Relaxed structures from a DFT study of interstitial O near the interface of amorphous Al2O3 on amorphous InGaZn4O7

They can include metastable forms and reference structures, such as a clean host or a free molecule. Learned potentials proposed many of the starting structures, and made any amorphous part.

A periodic cell (Al52Ga11In11O156Zn44, charge +1, net moment 1 μB), relaxed in r2SCAN:
274
Lattice="11 0 0 0 11 0 0 0 25.5228" pbc="T T T"
O 2.178 0.297 0.036
Al 3.617 1.332 0.065
Zn 3.564 4.362 0.058
Zn 0.552 1.313 0.213
O 5.511 3.87 0.186
O 8.566 7.752 0.191
Zn 2.304 6.91 0.317
Al 10.683 4.569 0.356
Zn 5.089 8.631 0.392
Ga 6.648 0.496 0.511
Zn 10.529 7.89 0.452
O 7.006 9.726 0.604
In 7.562 5.818 0.678
O 3.201 8.804 0.794
Zn 8.622 2.312 1.425
O 2.995 5.581 1.458
O 6.007 7.2 1.455
O 3.948 1.867 1.724
O 10.422 1.551 1.853
O 6.868 1.366 2.126
O 7.746 3.969 2.089
O 0.842 7.605 2.118
In 7.755 8.452 2.139
O 10.844 4.472 2.15
In 5.685 3.179 2.284
Zn 4.465 6.499 2.393
Zn 1.34 5.716 2.569
O 8.67 6.591 2.574
Zn 2.347 8.876 2.615
Zn 10.718 10.896 2.821
O 9.54 9.36 3.012
Ga 3.041 0.943 3.066
O 1.673 10.661 3.075
Zn 0.328 2.785 3.176
O 4.881 4.857 3.356
In 8.938 4.822 3.645
Zn 10.497 7.685 3.572
O 3.789 7.891 3.633
O 6.963 9.567 3.7
Zn 6.356 0.567 3.815
O 2.156 2.436 3.813
O 4.428 10.952 3.783
O 1.942 5.492 4.45
Zn 5.222 8.988 4.413
O 5.414 2.445 4.451
O 10.204 3.392 4.727
In 3.4 3.871 4.679
Ga 8.673 10.016 4.652
O 10.292 0.182 4.819
Zn 5.73 5.791 4.851
O 0.933 8.379 4.889
O 9.924 6.33 5.058
Zn 2.607 7.319 5.098
Zn 1.068 10.358 5.22
O 7.543 5.021 5.276
O 7.673 0.447 5.379
Zn 4.401 0.704 5.612
O 6.355 7.408 5.622
In 0.368 4.88 5.755
Zn 9.451 1.606 5.924
Ga 8.143 6.865 5.946
O 8.918 8.673 5.897
O 2.546 0.373 6.085
O 4.657 4.663 6.106
In 6.462 3.272 6.165
O 4.983 9.808 6.183
O 1.856 3.664 6.658
In 10.775 8.063 6.675
Zn 1.553 1.715 6.924
O 3.322 7.753 6.862
Zn 6.637 10.798 6.908
O 5.46 1.478 7.098
O 8.204 2.515 7.137
Zn 5.345 8.186 7.25
O 0.882 9.667 7.336
Zn 2.932 9.715 7.296
O 0.585 6.253 7.444
O 10.757 1.622 7.529
O 8.702 6.85 7.764
Zn 4.672 5.1 7.984
O 6.267 4.063 8.231
Zn 2.38 6.806 8.235
O 6.552 9.473 8.331
Zn 9.707 2.91 8.543
Ga 1.976 3.839 8.53
O 5.59 6.743 8.528
Zn 4.243 1.221 8.589
Zn 0.035 10.918 8.551
Zn 6.995 2.347 8.764
Zn 10.218 5.717 8.839
O 2.549 2.114 8.87
Zn 7.302 5.65 8.857
O 3.846 10.334 8.919
O 3.126 5.12 9.138
In 8.272 8.601 9.124
O 9.197 10.509 9.064
O 0.392 4.066 9.404
O 8.787 4.516 9.363
O 10.361 8.346 9.774
O 5.732 1.362 9.944
O 2.407 7.69 9.886
O 8.552 2.117 10.068
Zn 5.644 10.21 10.058
O 1.099 10.927 10.213
O 10.553 6.997 10.38
O 7.534 7.077 10.398
Zn 5.518 7.267 10.401
Ga 8.55 0.363 10.579
In 2.815 9.612 10.644
In 2.12 1.655 10.947
Ga 8.415 3.698 11.13
O 7.299 10.148 11.116
Zn 3.515 5.043 11.235
Ga 1.279 7.196 11.205
O 4.75 8.834 11.234
Zn 10.749 9.802 11.284
Ga 5.412 2.446 11.396
O 6.593 3.888 11.383
Zn 0.383 4.367 11.381
O 3.699 3.132 11.451
O 3.475 0.289 11.774
O 9.599 4.964 11.848
Zn 8.829 6.923 11.833
O 4.946 6.135 11.941
O 9.721 0.277 11.988
O 0.651 2.595 12.078
O 1.744 5.66 12.092
O 1.238 8.791 12.069
O 9.409 8.607 12.634
Zn 6.432 5.272 12.819
O 8.491 2.591 12.879
Zn 7.773 9.626 12.95
Ga 10.161 1.784 12.965
Zn 4.74 7.849 12.986
O 5.623 1.583 13.122
Al 4.075 0.51 13.394
O 7.997 6.198 13.629
Zn 0.011 8.575 13.701
Zn 9.688 5.256 13.818
O 3.018 7.498 13.875
Ga 7.128 2.378 14.11
Zn 1.482 2.708 14.141
Zn 4.299 3.197 14.103
Al 2.026 6.028 14.088
O 6.367 8.333 14.063
O 3.107 1.646 14.214
O 2.746 4.391 14.246
O 0.242 6.673 14.227
O 0.128 1.19 14.34
O 6.189 4.022 14.342
O 4.228 9.968 14.313
O 10.658 3.789 14.418
O 7.233 10.65 14.553
O 1.246 9.616 14.818
Al 2.86 8.898 14.936
Al 7.569 7.317 14.976
Al 5.806 9.762 15.223
Al 0.358 10.984 15.527
O 7.804 1.874 15.768
O 9.058 7.807 15.829
O 9.712 10.395 15.943
Al 8.133 0.164 15.968
O 4.34 5.651 16.017
O 1.818 5.977 16.001
Al 10.792 3.79 16.144
Al 5.904 4.76 16.059
Al 0.186 6.709 16.056
O 4.581 3.199 16.153
Al 2.973 4.385 16.166
O 6.784 6.373 16.207
O 1.51 3.22 16.279
O 5.343 0.146 16.531
O 10.117 5.423 16.623
O 3.189 8.398 16.581
O 6.393 8.889 16.669
O 0.902 0.524 17.026
O 7.404 4.152 16.982
Al 9.733 8.948 16.972
Al 4.845 1.754 17.122
O 0.34 8.188 17.063
O 9.851 2.876 17.251
Al 3.508 6.456 17.418
Al 1.619 1.965 17.545
Al 7.968 2.522 17.525
Al 8.572 5.34 17.572
O 7.741 10.997 17.717
Al 6.418 7.435 17.779
Al 1.932 8.639 17.827
O 3.289 1.503 17.947
O 3.07 4.696 17.948
Al 6.089 10.223 17.962
O 6.171 2.324 18.206
O 5.025 6.53 18.435
O 7.783 6.584 18.559
O 2.42 7.18 18.628
O 9.481 9.413 18.672
O 2.208 10.024 18.839
O 1.093 2.905 18.941
O 8.788 1.882 19.093
Al 10.198 3.054 19.12
O 9.169 4.556 19.124
O 5.972 8.798 19.058
Al 8.943 0.122 19.243
O 5.096 0.114 19.313
Al 3.332 0.317 19.261
Al 2.505 4.156 19.503
Al 5.744 3.082 19.725
O 3.944 3.082 20.119
O 6.452 4.677 20.064
O 1.13 5.273 20.076
Al 5.187 5.915 20.085
Al 9.998 8.487 20.072
Al 8.171 5.61 20.169
O 0.725 8.388 20.158
O 10.677 0.236 20.271
Al 2.018 6.941 20.338
Al 1.18 10.123 20.431
O 9.323 6.98 20.477
O 3.567 5.561 20.647
Al 5.043 8.628 20.568
O 7.757 10.786 20.561
O 2.454 0.396 20.801
Al 6.106 0.325 20.85
O 10.527 3.014 20.96
O 3.31 8.323 20.98
O 5.917 2.048 21.151
O 5.856 7.144 21.194
Al 0.559 4.353 21.438
Al 10.743 1.412 21.681
O 9.518 9.172 21.657
O 5.302 9.971 21.663
Al 4.276 2.61 21.858
O 8.361 5.536 22.044
O 2.175 3.755 22.064
O 1.828 6.624 22.151
Al 9.021 7.285 22.203
Al 8.402 10.47 22.238
O 0.954 10.047 22.372
O 9.232 1.113 22.533
Al 3.282 5.321 22.519
Al 2.354 0.3 22.59
O 3.968 1.13 22.783
O 4.713 4.066 22.829
Al 2.969 8.061 22.752
O 6.838 0.305 23.02
O 1.069 1.593 22.951
O 10.78 4.803 22.984
O 7.628 7.926 23.024
Al 5.97 7.208 23.096
O 4.206 6.819 23.171
O 10.427 7.479 23.295
O 7.548 3.366 23.417
Al 8.948 4.569 23.358
Al 10.614 9.297 23.387
Al 5.073 10.557 23.395
O 3.258 9.836 23.507
Al 7.901 1.646 23.564
Al 0.808 6.345 23.667
Al 1.641 3.243 23.785
O 8.965 9.937 23.909
Al 6.036 4.204 24.017
O 2.285 5.082 24.113
O 5.755 8.86 24.113
O 6.525 5.87 24.233
O 1.931 7.857 24.23
Al 7.702 8.881 24.57
O 3.015 2.713 24.772
Al 2.118 9.553 25.028
O 5.046 0.402 25.104
O 0.392 3.144 25.123
O 9.07 4.724 25.146
O 0.296 9.531 25.103
O 8.027 1.468 25.293
O 0.354 6.135 25.447

A periodic cell (Al52Ga11In11O156Zn44), relaxed in HSE06:
274
Lattice="11 0 0 0 11 0 0 0 25.5228" pbc="T T T"
Al 3.621 1.338 0.028
Zn 3.566 4.374 0.043
Zn 0.559 1.33 0.2
O 5.515 3.873 0.169
O 8.565 7.756 0.175
Al 10.69 4.577 0.325
Zn 2.251 6.963 0.354
Zn 10.52 7.896 0.433
Zn 5.087 8.63 0.37
Ga 6.646 0.489 0.495
O 7.005 9.722 0.577
In 7.572 5.819 0.67
O 3.196 8.829 0.768
Zn 8.624 2.287 1.415
O 2.997 5.602 1.424
O 6.005 7.2 1.415
O 3.953 1.865 1.683
O 10.434 1.544 1.835
O 6.871 1.354 2.101
O 7.765 3.957 2.065
O 10.866 4.473 2.107
O 0.858 7.6 2.092
In 7.745 8.443 2.119
In 5.712 3.181 2.271
Zn 4.465 6.513 2.376
O 8.623 6.564 2.534
Zn 1.354 5.701 2.557
Zn 2.358 8.902 2.611
Zn 10.72 10.89 2.826
Ga 3.052 0.957 3.039
O 9.529 9.348 2.978
O 1.68 10.688 3.019
Zn 0.338 2.798 3.154
O 4.888 4.869 3.315
In 8.933 4.819 3.63
Zn 10.514 7.707 3.564
O 3.787 7.904 3.612
O 6.956 9.555 3.661
Zn 6.34 0.605 3.828
O 2.187 2.46 3.78
O 4.425 10.993 3.781
O 5.505 2.502 4.385
O 1.951 5.474 4.431
Zn 5.238 8.978 4.433
In 3.433 3.878 4.63
Ga 8.642 9.99 4.628
O 10.221 3.417 4.683
O 10.262 0.16 4.8
Zn 5.758 5.745 4.844
O 0.929 8.382 4.867
O 9.942 6.314 5.008
Zn 2.609 7.314 5.08
O 7.57 5.003 5.269
Zn 1.012 10.342 5.272
O 7.648 0.396 5.377
Zn 4.326 0.606 5.639
O 6.373 7.384 5.581
In 0.38 4.868 5.729
O 8.941 8.635 5.846
Zn 9.423 1.548 5.949
Ga 8.15 6.845 5.916
O 2.477 0.344 6.11
O 4.643 4.647 6.078
In 6.452 3.237 6.177
O 4.951 9.765 6.192
In 10.78 8.016 6.645
O 1.819 3.659 6.681
O 3.257 7.708 6.848
Zn 6.577 10.777 6.908
O 5.402 1.468 7.047
Zn 1.544 1.721 6.961
O 8.191 2.478 7.138
Zn 5.372 8.129 7.241
O 0.84 9.616 7.339
Zn 2.944 9.658 7.301
O 0.548 6.215 7.429
O 10.743 1.579 7.548
O 8.704 6.845 7.734
Zn 4.666 5.104 7.969
O 6.242 4.039 8.193
Zn 2.354 6.798 8.248
O 6.608 9.51 8.368
Zn 9.68 2.871 8.549
Ga 1.954 3.841 8.544
Zn 4.237 1.215 8.582
O 5.571 6.726 8.56
Zn 0.037 10.885 8.563
Zn 6.987 2.373 8.791
Zn 7.29 5.645 8.821
O 2.544 2.126 8.893
Zn 10.205 5.687 8.851
O 3.831 10.334 8.921
O 3.112 5.112 9.139
In 8.292 8.574 9.082
O 9.247 10.45 9.211
O 0.382 4.051 9.433
O 8.768 4.494 9.37
O 10.367 8.276 9.786
O 5.706 1.385 9.94
O 2.39 7.694 9.896
O 8.548 2.104 10.099
Zn 5.66 10.206 10.061
O 1.125 10.92 10.218
O 10.571 6.969 10.386
O 7.553 7.117 10.403
Zn 5.541 7.271 10.411
Ga 8.532 0.363 10.648
In 2.827 9.611 10.642
In 2.125 1.646 10.953
Ga 8.416 3.7 11.13
Zn 3.523 5.042 11.231
Ga 1.284 7.194 11.22
O 4.735 8.828 11.239
Zn 10.743 9.785 11.233
O 7.217 10.288 11.251
Ga 5.406 2.433 11.41
O 6.603 3.861 11.425
Zn 0.38 4.356 11.407
O 3.699 3.128 11.48
O 3.46 0.287 11.802
Zn 8.829 6.932 11.835
O 9.591 4.956 11.869
O 9.755 0.26 12.013
O 4.95 6.129 11.962
O 0.666 2.58 12.1
O 1.744 5.662 12.115
O 1.227 8.79 12.071
O 9.401 8.602 12.659
Zn 6.431 5.263 12.837
O 8.515 2.583 12.917
Ga 10.175 1.756 12.97
Zn 4.729 7.853 12.98
Zn 7.771 9.623 12.981
O 5.612 1.6 13.154
Al 4.067 0.518 13.412
O 7.989 6.205 13.651
Zn 0.023 8.593 13.697
Zn 9.689 5.277 13.829
O 3.014 7.511 13.9
Ga 7.138 2.379 14.123
Zn 4.3 3.192 14.121
Al 2.032 6.035 14.107
O 6.351 8.335 14.088
O 3.102 1.649 14.239
Zn 1.483 2.725 14.155
O 2.76 4.404 14.277
O 0.261 6.7 14.264
O 4.222 9.983 14.34
O 0.104 1.237 14.398
O 6.197 4.017 14.37
O 10.713 3.861 14.451
O 7.23 10.645 14.595
O 1.246 9.648 14.833
Al 2.852 8.915 14.949
Al 7.555 7.325 14.99
Al 5.799 9.762 15.239
Al 0.36 0.01 15.552
O 7.805 1.873 15.793
O 9.021 7.834 15.859
Al 8.127 0.165 15.996
O 4.349 5.652 16.039
O 1.837 5.984 16.032
O 9.716 10.415 15.97
Al 5.909 4.761 16.071
Al 0.215 6.718 16.078
O 4.589 3.202 16.179
Al 10.822 3.829 16.167
Al 2.992 4.386 16.184
O 6.783 6.375 16.225
O 1.527 3.235 16.308
O 5.345 0.153 16.555
O 3.176 8.408 16.591
O 10.13 5.457 16.655
O 6.353 8.886 16.687
O 7.412 4.164 16.988
Al 9.731 8.959 16.977
O 0.908 0.543 17.05
Al 4.856 1.757 17.145
O 0.338 8.202 17.07
O 9.862 2.92 17.258
Al 3.497 6.46 17.421
Al 7.983 2.545 17.525
Al 1.631 1.98 17.564
Al 8.576 5.351 17.581
O 7.74 10.97 17.735
Al 6.411 7.436 17.786
Al 1.928 8.646 17.835
O 3.297 1.507 17.965
O 3.081 4.702 17.966
Al 6.085 10.22 17.972
O 6.186 2.333 18.219
O 5.011 6.552 18.447
O 7.771 6.582 18.571
O 2.409 7.184 18.629
O 9.496 9.417 18.679
O 2.211 10.026 18.847
O 1.099 2.918 18.957
O 8.81 1.874 19.067
Al 10.203 3.064 19.117
O 9.159 4.559 19.135
O 5.985 8.802 19.073
Al 8.945 0.118 19.239
O 5.099 0.116 19.322
Al 3.337 0.313 19.268
Al 2.515 4.168 19.521
Al 5.746 3.088 19.731
O 3.953 3.088 20.125
O 6.446 4.683 20.066
O 1.132 5.282 20.077
Al 5.185 5.921 20.084
Al 10.007 8.493 20.076
Al 8.166 5.621 20.169
O 0.732 8.397 20.164
O 10.68 0.24 20.271
Al 2.025 6.946 20.338
Al 1.181 10.131 20.435
O 9.32 6.992 20.472
O 3.568 5.56 20.644
Al 5.052 8.625 20.569
O 7.766 10.797 20.561
O 2.456 0.395 20.801
Al 6.115 0.327 20.858
O 10.523 3.017 20.955
O 3.323 8.316 20.975
O 5.92 2.05 21.151
O 5.861 7.141 21.193
Al 0.559 4.353 21.429
Al 10.749 1.414 21.674
O 9.523 9.178 21.653
O 5.307 9.971 21.656
Al 4.281 2.611 21.858
O 2.177 3.759 22.041
O 8.365 5.544 22.034
O 1.839 6.628 22.14
Al 9.026 7.29 22.197
Al 8.412 10.478 22.232
O 0.949 10.066 22.37
O 9.239 1.117 22.529
Al 3.281 5.319 22.511
Al 2.353 0.307 22.589
Al 2.985 8.052 22.744
O 3.969 1.131 22.774
O 4.717 4.065 22.824
O 1.074 1.608 22.928
O 6.843 0.31 22.995
O 10.778 4.81 22.965
O 7.633 7.926 23.015
Al 5.979 7.203 23.088
O 4.216 6.809 23.161
Al 8.95 4.58 23.348
O 10.438 7.482 23.273
O 7.555 3.37 23.404
Al 10.618 9.296 23.375
Al 5.073 10.55 23.382
Al 7.902 1.65 23.548
O 3.263 9.831 23.479
Al 0.821 6.348 23.652
Al 1.645 3.255 23.766
O 8.967 9.936 23.897
Al 6.042 4.207 24.011
O 2.278 5.079 24.087
O 5.756 8.857 24.089
O 6.539 5.867 24.22
O 1.941 7.858 24.211
Al 7.702 8.881 24.558
O 3.016 2.725 24.751
Al 2.119 9.559 24.995
O 5.05 0.399 25.079
O 0.392 3.152 25.091
O 9.074 4.736 25.126
O 0.301 9.523 25.081
O 8.018 1.463 25.27
O 0.35 6.145 25.419
O 2.177 0.312 25.48

A periodic cell (Al52Ga11In11O156Zn44, charge -1, net moment 1 μB), relaxed in HSE06:
274
Lattice="11 0 0 0 11 0 0 0 25.5228" pbc="T T T"
Al 3.626 1.349 0.009
Zn 3.562 4.383 0.022
Zn 0.573 1.353 0.196
O 5.514 3.878 0.162
O 8.569 7.758 0.17
Al 10.702 4.587 0.303
Zn 2.244 6.975 0.354
Zn 10.525 7.896 0.429
Zn 5.089 8.623 0.377
Ga 6.652 0.493 0.493
O 7.012 9.725 0.573
In 7.583 5.82 0.672
O 3.196 8.835 0.761
Zn 8.633 2.285 1.415
O 3.004 5.61 1.41
O 6.012 7.201 1.423
O 3.963 1.87 1.663
O 10.45 1.553 1.832
O 6.888 1.353 2.094
O 7.784 3.971 2.052
O 10.892 4.478 2.078
O 0.869 7.601 2.095
In 7.761 8.45 2.115
In 5.731 3.191 2.269
Zn 4.466 6.512 2.385
O 8.639 6.571 2.53
Zn 1.368 5.701 2.564
Zn 2.37 8.909 2.62
Zn 10.748 10.903 2.84
Ga 3.069 0.965 3.026
O 9.547 9.362 2.972
O 1.699 10.702 2.979
Zn 0.357 2.814 3.151
O 4.878 4.868 3.316
In 8.954 4.827 3.634
Zn 10.531 7.721 3.571
O 3.796 7.909 3.619
O 6.969 9.568 3.647
O 4.433 0.016 3.791
O 2.209 2.468 3.763
Zn 6.353 0.637 3.853
O 5.614 2.526 4.349
O 1.958 5.486 4.441
Zn 5.287 8.936 4.445
Ga 8.646 9.988 4.62
O 10.26 3.455 4.659
In 3.42 3.882 4.65
O 10.281 0.151 4.822
Zn 5.774 5.71 4.853
O 0.95 8.406 4.877
O 9.969 6.329 5.008
Zn 2.628 7.316 5.106
O 7.597 5.01 5.273
Zn 0.994 10.339 5.344
O 7.673 0.384 5.398
O 6.378 7.371 5.564
Zn 4.304 0.541 5.656
In 0.394 4.866 5.758
O 8.953 8.623 5.815
Ga 8.153 6.845 5.917
Zn 9.46 1.443 6.065
O 4.649 4.627 6.076
O 2.459 0.306 6.152
In 6.492 3.196 6.188
O 5.008 9.735 6.19
In 10.777 7.985 6.628
O 1.822 3.619 6.687
O 3.264 7.696 6.877
Zn 6.594 10.785 6.939
O 5.393 1.456 6.973
Zn 1.598 1.678 7.115
O 8.277 2.489 7.149
Zn 5.432 8.152 7.274
Zn 2.956 9.626 7.308
O 0.556 6.212 7.438
O 0.85 9.531 7.443
O 10.793 1.42 7.67
O 8.723 6.857 7.735
Zn 4.683 5.124 7.957
O 6.267 4.046 8.154
Zn 2.304 6.911 8.326
O 6.752 9.518 8.39
Ga 2.004 3.877 8.544
Zn 4.311 1.249 8.591
O 5.593 6.732 8.551
Zn 9.858 2.816 8.656
Zn 7.204 2.473 8.835
Zn 7.308 5.609 8.847
O 3.913 10.334 8.837
Zn 0.209 10.775 8.796
O 2.625 2.183 8.94
Zn 10.181 5.713 8.933
O 3.099 5.223 9.106
In 8.388 8.491 9.179
O 0.402 4.064 9.392
O 8.764 4.401 9.379
O 9.522 10.157 9.492
O 5.883 1.44 9.8
O 2.18 7.895 9.957
Zn 5.787 10.293 10.051
O 8.753 1.996 10.174
O 10.289 7.121 10.257
O 1.313 0.057 10.425
O 7.532 7.059 10.409
Zn 5.569 7.262 10.409
In 3.015 9.694 10.634
Ga 8.803 0.251 10.8
Ga 0.903 7.337 11.109
In 2.309 1.801 11.17
Ga 8.445 3.626 11.168
Zn 3.438 5.202 11.178
O 4.855 8.839 11.216
Ga 5.421 2.373 11.313
O 6.622 3.821 11.336
O 7.324 10.315 11.258
O 4.032 0.499 11.409
O 3.81 3.31 11.415
Zn 0.378 4.414 11.367
Zn 8.87 6.893 11.797
O 9.584 4.931 11.892
O 4.938 6.135 11.947
O 1.651 5.808 12.004
O 0.603 2.658 12.106
Zn 0.496 10.494 12.171
O 9.815 0.32 12.315
O 0.455 8.583 12.318
O 2.287 9.837 12.729
Zn 6.381 5.16 12.768
O 8.413 2.593 12.935
Zn 4.684 7.826 12.983
Zn 7.443 9.646 13.014
O 5.625 1.649 13.126
Al 4.161 0.509 13.166
Ga 10.133 1.982 13.176
O 8.748 8.226 13.278
O 2.922 1.676 13.456
O 7.863 5.916 13.754
O 2.961 7.514 13.844
Zn 4.205 3.197 13.922
Zn 9.638 5.21 13.857
Al 1.992 6.07 13.98
Zn 10.51 8.398 14.042
O 6.191 8.323 14.146
Ga 7.061 2.355 14.155
Zn 1.472 2.71 14.182
O 2.636 4.42 14.22
O 4.212 10.132 14.243
O 0.205 1.178 14.397
O 6.089 3.963 14.406
O 0.248 6.492 14.393
O 10.454 3.629 14.46
Al 2.628 9.119 14.578
O 7.052 10.668 14.642
Al 7.695 7.408 14.749
O 0.884 9.53 14.899
Al 5.62 9.737 15.302
Al 0.217 10.985 15.609
O 7.748 1.851 15.81
O 4.082 2.799 15.881
Al 6.138 4.969 15.927
O 9.129 7.786 15.857
Al 7.963 0.116 16.049
O 9.577 10.419 16.048
Al 2.981 4.257 16.116
O 4.449 5.411 16.09
O 2.021 5.999 16.142
O 6.859 6.553 16.141
Al 10.711 3.722 16.167
Al 0.367 6.629 16.202
O 1.418 3.209 16.283
O 3.097 8.822 16.284
O 5.239 0.124 16.627
O 10.221 5.38 16.707
O 6.394 8.972 16.73
O 7.486 4.23 16.917
Al 9.774 8.921 17.001
O 0.83 0.532 17.082
Al 4.7 1.734 17.083
O 0.369 8.134 17.171
O 9.793 2.837 17.298
Al 7.91 2.549 17.51
Al 3.519 6.216 17.456
Al 1.57 1.968 17.585
Al 8.642 5.39 17.587
Al 6.435 7.47 17.733
Al 2.053 8.716 17.654
O 7.651 0.058 17.813
O 3.219 1.507 18.041
O 3.095 4.531 17.973
Al 6.03 10.241 18.018
O 6.049 2.45 18.084
O 5.065 6.495 18.385
O 7.785 6.603 18.55
O 2.548 7.257 18.533
O 9.466 9.435 18.683
O 2.219 9.998 18.845
O 1.033 2.916 18.972
O 8.692 1.924 19.138
Al 10.138 3.054 19.141
O 9.169 4.588 19.142
O 5.93 8.791 19.074
Al 8.894 0.147 19.239
Al 3.327 0.289 19.287
O 5.091 0.142 19.377
Al 2.495 4.114 19.555
Al 5.714 3.088 19.68
O 6.451 4.672 20.044
O 1.144 5.322 20.02
Al 5.208 5.924 20.047
Al 10.009 8.502 20.064
O 3.946 3.072 20.162
Al 8.15 5.638 20.16
O 0.731 8.385 20.183
O 10.669 0.264 20.261
Al 2.05 6.991 20.261
Al 1.173 10.124 20.408
O 9.313 7.004 20.466
O 3.584 5.571 20.601
Al 5.048 8.622 20.578
O 7.759 10.776 20.581
O 2.44 0.379 20.805
Al 6.121 0.329 20.899
O 10.492 3.052 20.973
O 3.323 8.325 20.962
O 5.96 2.069 21.117
O 5.871 7.133 21.178
Al 0.527 4.421 21.387
Al 10.752 1.437 21.662
O 9.532 9.183 21.653
O 5.319 9.951 21.678
Al 4.351 2.597 21.857
O 2.134 3.809 21.989
O 8.347 5.562 22.026
O 1.843 6.637 22.102
Al 9.027 7.305 22.189
Al 8.425 10.482 22.234
O 0.943 10.074 22.375
O 9.249 1.123 22.532
Al 3.272 5.331 22.467
Al 2.352 0.308 22.582
Al 2.976 8.051 22.724
O 3.989 1.123 22.755
O 4.716 4.067 22.817
O 1.09 1.627 22.902
O 10.764 4.855 22.941
O 6.84 0.329 22.982
O 7.631 7.937 23.008
O 4.218 6.815 23.135
Al 5.98 7.205 23.077
Al 8.947 4.598 23.333
O 10.436 7.493 23.271
O 7.555 3.382 23.399
Al 10.62 9.303 23.372
Al 5.072 10.538 23.389
Al 7.908 1.662 23.541
O 3.265 9.831 23.471
Al 0.828 6.361 23.629
Al 1.65 3.269 23.723
O 8.965 9.941 23.899
Al 6.042 4.219 24.007
O 2.281 5.083 24.056
O 5.757 8.854 24.098
O 6.538 5.878 24.219
O 1.946 7.858 24.197
Al 7.702 8.881 24.556
O 3.019 2.732 24.721
Al 2.122 9.563 24.984
O 5.054 0.401 25.073
O 0.395 3.164 25.055
O 9.082 4.75 25.111
O 0.305 9.52 25.081
O 8.021 1.47 25.262
O 2.179 0.324 25.447
O 0.361 6.155 25.401
